DFT results

TASK predicts that near-interfacial oxygen vacancy in the Al2O3/GaN(0001) system (0.8 Å into amorphous Al2O3 from interface 1 (Ga face, (0001), of GaN)) (remark: one site in one model; a lower structure may be missing; the same calculation in HSE06 missed its lab check) has a transition level above valence band of GaN (+2/0) of 1.64 eV.